DFT results

## Cs₂Pt₃Se₄ (#69)
DFT-PBEsol results
bulk modulus: 21 GPa

## Cs₂SrSn₂Se₂S₂ (#12)
DFT-PBEsol results
bulk modulus: 22 GPa

## Mg₈NiRh₃ (#12)
DFT-PBEsol results
bulk modulus: 66 GPa

## VRuPt₂ (#123)
DFT-PBEsol results
bulk modulus: 297 GPa

## Cs₂KRbTe₂ (#115)
HSE03+SOC results
bulk modulus: 11 GPa

## ZrAu6Al (P4/mmm)
MACE-MPA-0 (machine-learned potential) results
bulk modulus: 128 GPa

## LaYCN₂O₂ (#156)
DFT (LDA) results
bulk modulus: 126 GPa

## LiScCl4 (P2/m)
PET-OMAD-S+D3(BJ) (machine-learned potential) results
bulk modulus: 22 GPa